First-principles data

PBE predicts that Mg6LuHf (No. 187) (remark: doubtful; without LO-TO splitting) has a maximum zone-center phonon frequency (no LO-TO splitting) of 415 cm-1.

rigid-ion Morse (force field) gives MgZn5O6 (No. 8) (remark: without LO-TO splitting) a maximum zone-center phonon frequency (no LO-TO splitting) of 678 cm-1.

PET-OMat-S+D3(BJ) (machine-learned potential) predicts that TaNbP2 (Pc) (+2% biaxial strain in the (001) plane, other dimensions held) (remark: without LO-TO splitting) has a maximum zone-center phonon frequency (no LO-TO splitting) of 388 cm-1.

PET-OMat-S (machine-learned potential) gives ZnFe2HfO6 (No. 146) (remark: without LO-TO splitting) a maximum zone-center phonon frequency (no LO-TO splitting) of 655 cm-1.